Simulation summary

compound & space group & method & formation energy from the elements [eV atom⁻¹] \\
\hline
Ce$_2$N$_2$PuTe$_2$ & No. 12 & r²SCAN & -1.74 \\
BiCeSe$_4$Tl$_2$ & No. 10 & r2SCAN+rVV10 & -1.04 \\